Simulation summary

Calculations on an Li atom dissolved interstitially in amorphous Zn2SiO4 (charge state q = +1, electron chemical potential at midgap, average over the cells' most stable sites) with PBEsol on r2SCAN geometries (remark: not checked against measurements; a learned potential made the glass) yield a formation energy with μ_Li = E(bulk Li) of -2.83 eV and a solution energy with a gas-phase Li atom as reference of -4.51 eV. With RPBE on r2SCAN geometries, we obtain for Au on N's site in TiN in Fm-3m (remark: not checked against measurements) an E_sol(Au) vs. bulk Au and N2 of 7.29 eV. With PBE0-D3(BJ) on r2SCAN+rVV10 geometries, we obtain for one H2O molecule in amorphous SiO2 of ordinary density, built by bond switching (at one cell's lowest site, centred 2.93 Å from the nearest atom of the undisturbed glass, closest contact H to O 2.04 Å) (remark: not checked against measurements; the glass is a bond-switching model) an incorporation energy E_inc (free-gas reference, negative means bound) of -0.47 eV. Calculations on one Ne atom in porous low-k organosilicate glass (SiCOH) with two methyl groups per three Si atoms (simulated as Si27C18O45H54) (deepest energy well in a single cell, centered 2.82 Å from the closest atom of the undisturbed matrix, with a closest contact of 2.83 Å between Ne and H) with r2SCAN on r2SCAN+rVV10 geometries (remark: not checked against measurements; the glass is a bond-switching model) yield an incorporation energy E_inc (free-gas reference, negative means bound) of -0.06 eV. With r2SCAN+rVV10 on rescaled r2SCAN geometries, we obtain for the V_Si–B complex in tungsten disilicide in I4/mmm, tetragonal (B coordinated by 5 Si and 5 W, vacancy formation energy included, B referenced to α-rhombohedral boron and removed Si to elemental Si) (remark: not checked against measurements; vacancy energies converge slowly with the cell's size in this crystal) a dissolution energy neglecting zero-point vibrations of 1.48 eV. Calculations on Ru_i in a-SiBCN:H (8% H) (charge state q = +2, electron chemical potential at midgap, average over the cells' most stable sites) with PBEsol on r2SCAN geometries (remark: not checked against measurements; the glass is a bond-switching model; the guest binds to a flaw of the glass in some cells; the glass settled further in some cells) yield a formation energy with μ_Ru = E(bulk Ru) of 2.23 eV and a solution energy with a gas-phase Ru atom as reference of -5.54 eV. Calculations on an Ru atom dissolved interstitially in amorphous MoN (initially placed in the largest voids and relaxed, averaged over sites) with DFT-r2SCAN (remark: not checked against measurements; a learned potential made the glass) yield a formation energy with μ_Ru = E(bulk Ru) of 0.94 eV. With optB86b-vdW on r2SCAN geometries, we obtain for W on V's site in VN in P-6m2 (remark: not checked against measurements) a defect formation energy of dissolved W, chemical potentials fixed by bulk W and bulk V of 1.24 eV. Calculations on one Ar atom in Si32P4O74 supercell representing PSG with Si/P = 8 (deepest energy well in a single cell, centered 3.31 Å from the closest atom of the undisturbed matrix, with a closest contact of 3.32 Å between Ar and O) with rev-vdW-DF2 on r2SCAN+rVV10 geometries (remark: not checked against measurements; the glass is a bond-switching model) yield an incorporation energy E_inc (free-gas reference, negative means bound) of -0.26 eV. Calculations on an extra Ir atom in fluorosilicate glass (SiOF) with 7% F (charge state q = +1, electron chemical potential at midgap, average over the cells' most stable sites) with DFT-r2SCAN (remark: not checked against measurements; the glass is a bond-switching model) yield a formation energy with μ_Ir = E(bulk Ir) of 5.99 eV and a solution energy with a gas-phase Ir atom as reference of -1.11 eV. With PBE0-D3(BJ) on r2SCAN+rVV10 geometries, we obtain for one N2 molecule in HfSiO4 with an amorphous structure (deepest energy well in a single cell, centered 2.59 Å from the closest atom of the undisturbed matrix, with a closest contact of 2.65 Å between N and O) (remark: not checked against measurements; a learned potential made the glass) an incorporation energy E_inc (free-gas reference, negative means bound) of 0.01 eV. Calculations on one N2 molecule in Si2N2O with an amorphous structure (deepest energy well in a single cell, centered 2.62 Å from the closest atom of the undisturbed matrix, with a closest contact of 2.55 Å between N and O) with r2SCAN on r2SCAN+rVV10 geometries (remark: not checked against measurements; a learned potential made the glass; for the intact gas, which may also react with the glass) yield an incorporation energy E_inc (free-gas reference, negative means bound) of 0.52 eV. With DD-PBE0 on r2SCAN geometries, we obtain for an extra La atom in methyl-doped organosilicate glass (SiCOH) at one CH3 to three Si (charge state 0, averaged over the lowest-energy site in each cell) (remark: not checked against measurements; the glass is a bond-switching model) a solution energy with a gas-phase La atom as reference of -2.77 eV. Calculations on one HF molecule in a-Si:H (10% H, H12Si108 cell) (deepest energy well in a single cell, centered 2.89 Å from the closest atom of the undisturbed matrix, with a closest contact of 2.28 Å between H and Si) with r2SCAN+rVV10 (remark: not checked against measurements; a learned potential made the glass; for the intact gas, which may also react with the glass) yield an incorporation energy E_inc (free-gas reference, negative means bound) of -0.24 eV and a ZPE correction to the solution energy of 0.03 eV. Calculations on W on Al's site in NiAl in Pm-3m (rich limits set by the pure elements or spontaneous vacancies, ignoring other compounds) with RPBE on r2SCAN geometries (remark: not checked against measurements) yield a solution energy of W under Ni-rich conditions, relative to bulk W of 0.97 eV and a solution energy of W under Al-rich conditions, relative to bulk W of 2.01 eV. Calculations on Co on Ta's site in TaC in Fm-3m (rich limits set by the pure elements or spontaneous vacancies, ignoring other compounds) with optB86b-vdW on r2SCAN geometries (remark: not checked against measurements) yield a solution energy of Co under Ta-rich conditions, relative to bulk Co of 2.68 eV and a solution energy of Co under C-rich conditions, relative to bulk Co of 2.08 eV. With DD-PBE0 on r2SCAN geometries, we obtain for an extra Al atom in amorphous WO3 (charge +3, Fermi level at mid-gap, mean over cells' lowest sites) (remark: not checked against measurements; a learned potential made the glass) a solution energy with a gas-phase Al atom as reference of -12.87 eV. Calculations on F bound to a monovacancy in tungsten in Im-3m, cubic (F coordinated by 5 W, vacancy formation energy included, F referenced to gas-phase F2) with DFT-r2SCAN (remark: not checked against measurements) yield a dissolution energy neglecting zero-point vibrations of 2.23 eV and a heat of solution with zero-point correction of 2.24 eV. With PBEsol on rescaled r2SCAN geometries, we obtain for the V_Al–H complex in titanium trialuminide in I4/mmm, tetragonal (energetically preferred Al site, H adjacent to 2 Ti and 2 Al, includes forming the vacancy, H2 gas as the hydrogen source, removed atom going to pure aluminum) (remark: not checked against measurements) a dissolution energy neglecting zero-point vibrations of 2.01 eV and an energy of dissolution (r2SCAN ZPVE included) of 2.02 eV. With r2SCAN+rVV10 on r2SCAN geometries, we obtain for a single Ru interstitial in H-free a-SiOC containing 9% C (charge state q = -1, electron chemical potential at midgap, average over the cells' most stable sites) (remark: not checked against measurements; the glass is a bond-switching model) a formation energy with μ_Ru = E(bulk Ru) of 4.31 eV and a solution energy with a gas-phase Ru atom as reference of -2.36 eV. With DFT-r2SCAN, we obtain for the point defect F_i in tantalum in Im-3m, cubic (lowest-energy site, F coordinated by 6 Ta, F from HF with H2 released) (remark: not checked against measurements) a dissolution energy neglecting zero-point vibrations of 0.96 eV and a heat of solution with zero-point correction of 0.91 eV. Calculations on the point defect Ge_Cu in copper dialuminide in I4/mcm, tetragonal with optB86b-vdW on r2SCAN geometries (remark: not checked against measurements) yield a defect formation energy of dissolved Ge, chemical potentials fixed by bulk Ge and bulk Cu of 0.99 eV. With RPBE on r2SCAN geometries, we obtain for the point defect Al_Hf in hafnium in P63/mmc, hexagonal (remark: not checked against measurements) a heat of solution of Al from bulk aluminum of -0.58 eV. With PBEsol on r2SCAN geometries, we obtain for the point defect Cu_C in Ta2AlC (tantalum aluminum carbide) in P63/mmc, hexagonal (remark: not checked against measurements) a dissolution energy of Cu with bulk Cu and diamond as reference states of 5.07 eV. With HSE06 on r2SCAN geometries, we obtain for an extra Cs atom in fluorosilicate glass (SiOF) with 7% F (charge state q = +1, electron chemical potential at midgap, average over the cells' most stable sites) (remark: not checked against measurements; the glass is a bond-switching model) a solution energy with a gas-phase Cs atom as reference of -3.54 eV. With RPBE on r2SCAN geometries, we obtain for the point defect Ru_Ti in TiTaN2 (titanium tantalum nitride) in I41/amd, tetragonal (chemically ordered alloy) (remark: not checked against measurements) a defect formation energy of dissolved Ru, chemical potentials fixed by bulk Ru and bulk Ti of 4.43 eV. Calculations on the point defect Ru_Ti in titanium disilicide in Fddd, orthorhombic with RPBE on r2SCAN geometries (remark: not checked against measurements) yield a defect formation energy of dissolved Ru, chemical potentials fixed by bulk Ru and bulk Ti of 0.38 eV. Calculations on C trapped at a vacancy of Al in Ni3Al in Pm-3m (C next to 6 Ni, including the vacancy's formation, C taken from diamond, removed Al referred to the pure element) with DFT-r2SCAN (remark: not checked against measurements; run without spin, though r2SCAN would give the crystal moments) yield a dissolution energy neglecting zero-point vibrations of 3.29 eV. Calculations on interstitial Tl in a-SiN:H with 20 at.% H (charge state 0, averaged over the lowest-energy site in each cell) with DFT-r2SCAN (remark: not checked against measurements; the glass is a bond-switching model; the guest binds to a flaw of the glass in some cells) yield a formation energy with μ_Tl = E(bulk Tl) of 1.70 eV and a solution energy with a gas-phase Tl atom as reference of -0.38 eV. With RPBE, we obtain for the point defect B_i in cobalt in Fm-3m, cubic (FM order, most stable configuration, 6 Co around B, B from B2H6 decomposition with H2 evolution) (remark: this method missed its lab check on heats of solution) a dissolution energy neglecting zero-point vibrations of 0.46 eV and a heat of solution with zero-point correction of 0.15 eV. With optB86b-vdW on r2SCAN geometries, we obtain for Sn on Ti's site in TiAlN2 in I41/amd (an ordered alloy) (remark: not checked against measurements) a defect formation energy of dissolved Sn, chemical potentials fixed by bulk Sn and bulk Ti of 6.35 eV. Calculations on one H2 molecule in HfO2 with an amorphous structure (deepest energy well in a single cell, centered 2.14 Å from the closest atom of the undisturbed matrix, with a closest contact of 2.08 Å between H and O) with PBE0-D3(BJ) on r2SCAN+rVV10 geometries (remark: not checked against measurements; a learned potential made the glass; bonds of the glass change; for the intact gas, which may also react with the glass) yield an incorporation energy E_inc (free-gas reference, negative means bound) of 0.13 eV.